Simulation summary

According to RPBE//rev-vdW-DF2, CH3(ads) on W(110) (1.14 nm² cell) (remark: at best metastable in rev-vdW-DF2; a forced packing, past saturation) has a mean adsorption energy per adsorbate at 14.1 per nm² (negative values mean binding) of -0.54 eV.
At the RPBE//rev-vdW-DF2 level, 1,3-cyclohexadiene adsorbed on Rh(211) (1.07 nm² cell, chd: 1,3-cyclohexadiene) (remark: not checked against measurements) shows a mean adsorption energy per adsorbate at 0.9 per nm² (negative values mean binding) of -1.52 eV, a mean adsorption energy per adsorbate at 1.9 per nm² (negative values mean binding) of -1.42 eV, a mean adsorption energy per adsorbate at 2.8 per nm² (negative values mean binding) of -0.39 eV and a mean adsorption energy per adsorbate at 3.7 per nm² (negative values mean binding) of 0.37 eV.
According to optB88-vdW//rev-vdW-DF2, a cod adlayer on Ru(0001) (1.59 nm² cell, cod: 1,5-cyclooctadiene) (remark: not checked against measurements; lies above a mixture of thinner and denser layers in rev-vdW-DF2) has a mean adsorption energy per adsorbate at 2.5 per nm² (negative values mean binding) of -1.69 eV.
According to RPBE//rev-vdW-DF2, a CH3 adsorbate layer on the Al-terminated (110) surface of γ-TiAl (1.37 nm² cell) (remark: not checked against measurements; the surface itself rearranges; at best metastable in rev-vdW-DF2) has a mean adsorption energy per adsorbate at 8.8 per nm² (negative values mean binding) of -1.39 eV, a mean adsorption energy per adsorbate at 11.7 per nm² (negative values mean binding) of -1.19 eV and a mean adsorption energy per adsorbate at 14.6 per nm² (negative values mean binding) of -0.71 eV.
According to r2SCAN+rVV10//rev-vdW-DF2, an adlayer of CO on the Si termination of NiSi2(111) (1.15 nm² cell) (remark: not checked against measurements; at best metastable in rev-vdW-DF2) has a mean adsorption energy per adsorbate at 7.8 per nm² (negative values mean binding) of -0.38 eV and a mean adsorption energy per adsorbate at 9.5 per nm² (negative values mean binding) of -0.37 eV.
At the optB88-vdW//rev-vdW-DF2 level, NO(ads) on Mo(111) (1.2 nm² cell) (remark: at best metastable in rev-vdW-DF2) shows a mean adsorption energy per adsorbate at 6.7 per nm² (negative values mean binding) of -3.45 eV.
According to optB88-vdW//rev-vdW-DF2, N(CH3)3(ads) on Ir(111) (1.03 nm² cell) has a mean adsorption energy per adsorbate at 1.0 per nm² (negative values mean binding) of -1.47 eV, a mean adsorption energy per adsorbate at 1.9 per nm² (negative values mean binding) of -1.25 eV, a mean adsorption energy per adsorbate at 2.9 per nm² (negative values mean binding) of -1.06 eV and a mean adsorption energy per adsorbate at 3.9 per nm² (negative values mean binding) of -0.86 eV.
At the optB88-vdW//rev-vdW-DF2 level, P(CH3)3(ads) on Cu(111) (0.9 nm² cell) shows a mean adsorption energy per adsorbate at 1.1 per nm² (negative values mean binding) of -1.51 eV, a mean adsorption energy per adsorbate at 2.2 per nm² (negative values mean binding) of -1.39 eV and a mean adsorption energy per adsorbate at 3.3 per nm² (negative values mean binding) of -1.17 eV.